HISS predicts that a sheet of TaGeTe4 has a work function of 4.60 eV.

N12 predicts that a V(Ir)× center (14-fold site) in Sc₂Ir₅P₂ (P4/mmm) (36-atom simulation cell) has a density of states within about 0.4 eV of the Fermi level of 0.391 states/eV per atom.

rVV10 predicts that TiHfTaSe₆ (Cm) has a volume of 23.7 Å³ per atom.

r2SCAN meta-GGA gives ordered Hf₀.₅Zr₀.₂₅Ti₀.₂₅N (P4mm) a lattice constant a of 3.168 Å and a lattice constant c of 8.964 Å.

r²SCAN-L predicts that Cd substituting for Au in Hf3Ir2Au3 (P-62m) (1 in 9) (remark: doubtful) has a density of states within about 0.4 eV of the Fermi level of 0.486 states/eV per atom.

r2SCAN meta-GGA predicts that the (100) surface plane of PbTi₂O₅ (Pmmn) (5.6 Å thin film) has an electron affinity of 2.57 eV.

r2SCAN meta-GGA predicts that an Y(Au)× center (8-fold site) in Y₅RhAu₄ (P4/mmm) (40-atom simulation cell) has a density of states within about 0.4 eV of the Fermi level of 0.669 states/eV per atom.

rVV10 predicts that a freestanding sheet of In₂SSe₂ (C2/m) (number of layers: 1) has an ionization energy of 6.23 eV.

r²SCAN+SOC gives a V(Mo)× center in Ta₂Mo (I4/mmm) (27-atom simulation cell) a density of states within about 0.4 eV of the Fermi level of 0.896 states/eV per atom.

MACE-MPA-0 (machine-learned potential) predicts that Fe2CuAl3 (P4/mmm) (remark: without LO-TO splitting) has a highest zone-center phonon of 301 cm⁻¹.

HSE06 hybrid DFT gives the (11-20) surface plane of Na₅HCl₄ (R-3m) (7.8 Å thin film) a distance between the film's outermost nuclei of 6.109 Å and a shortest distance between two atoms of 2.240 Å.

HSE06 hybrid DFT gives the (100) surface of Mg2Pd3As2 (C2/m) (9.5 Å film) a work function of 4.64 eV.

HSE06 hybrid DFT predicts that the (100) surface of BaMgAl2Si (Imm2) (9.0 Å film) has a calculated band gap of 0.00 eV.

r2SCAN meta-GGA gives an Oᵢ× center in Zr₅TiN₆ (P-3m1) (pure-element reservoirs, 36-atom supercell) a formation energy of -0.67 eV.

r2SCAN meta-GGA gives the (001) surface plane of NdTiGe (P4/nmm) (7.8 Å thin film) a density of states within about 0.2 eV of the Fermi level of 1.190 states/eV per atom, a spin polarisation near the Fermi level of 64.42 % and a largest spin moment on one atom of 3.280 μB.

HSE06 hybrid DFT gives Mo2V2S3Te5 (P3m1) a density of states within about 0.4 eV of the Fermi level of 0.140 states/eV per atom, a spin polarisation near the Fermi level of 3.22 % and a largest spin moment on one atom of 1.626 μB.

HSE06 hybrid DFT predicts that a V(Si)× center in Zr₆MnSi₂ (P31m) (27-atom simulation cell) has a density of states within about 0.4 eV of the Fermi level of 0.820 states/eV per atom.

r2SCAN meta-GGA predicts that In substituting for Nb in monoclinic AlNbO4 (C2/m) (1 in 6) has a lattice constant a of 12.17 Å, a lattice constant b of 3.783 Å, a lattice constant c of 6.553 Å, a mean distance from the doped site to its 6 nearest neighbours of 2.145 Å and a change in volume per atom of 1.838 %.

r2SCAN meta-GGA predicts that the (10-11) surface plane of Mo₃N₂ (R-3m) (9.8 Å thin film) has a density of states within about 0.2 eV of the Fermi level of 0.568 states/eV per atom.

HSE06 hybrid DFT predicts that the (11-20) surface plane of La₃BiS₂ (P-3m1) (6.4 Å thin film) (remark: doubtful: it includes the strain energy of another functional's geometry) has a surface energy of 0.89 J/m².

r2SCAN meta-GGA gives Sr₂AuSb (Fm-3m) a lattice constant a of 7.882 Å.

HSE06 hybrid DFT predicts that the (110) surface plane of Ba₂Zr₃O₈ (C2/m) (17.2 Å thin film) has an electron affinity of 0.97 eV.

r2SCAN meta-GGA gives ZrFe₄Si₂ (P4₂/mnm) (remark: doubtful) an elastic constant C11 of 106.2 GPa, an elastic constant C12 of 170.9 GPa, an elastic constant C13 of 140.1 GPa, an elastic constant C33 of 228.9 GPa and an elastic constant C44 of 42.06 GPa.

r²SCAN+rVV10 predicts that UCo₃ (C2/m) has a density of states within about 0.4 eV of the Fermi level of 1.411 states/eV per atom.

DFT-LDA gives the (110) surface plane of SnTe₃ (P4/mmm) (15.7 Å thin film) a calculated band gap of 0.00 eV.

SG4 gives Ca₃Pt₇Zn₂ (C2/m) a density of states within about 0.4 eV of the Fermi level of 0.517 states/eV per atom.

TM predicts that Ge substituting for Al (next to 1 As and 3 P) in Al3B2P4As (Cm) (1 in 21) (remark: doubtful: it includes the strain energy of another functional's geometry) has a substitution energy of 1.35 eV.

r2SCAN meta-GGA gives PtAu₅Sn₆Sb₆ (R3) (closely spaced dopants) a density of states within about 0.4 eV of the Fermi level of 0.460 states/eV per atom.

SOGGA gives Zr₅Te₄ (I4/m) a density of states within about 0.4 eV of the Fermi level of 0.677 states/eV per atom.

DFT-LDA predicts that a S(Se) center in 1T-VSe₂ (1 out of 18) (remark: doubtful: the cells may differ in a second way, such as a distortion that only some of them made, so their differences needn't come from the stated change) has a density of states within about 0.4 eV of the Fermi level of 0.734 states/eV per atom, a spin polarisation near the Fermi level of 18.22 %, a net spin moment of the cell of 6.276 μB and a largest spin moment on one atom of 0.782 μB.

MACE-MPA-0 (machine-learned potential) predicts that the (100) surface plane of PtZn₃ (Pmmn) (8.7 Å thin film) has a surface energy of 0.85 J/m².

r2SCAN meta-GGA gives the (100) surface plane of Pd₂Zn₅ (P4/mbm) (4.4 Å thin film) a surface energy of 1.18 J/m².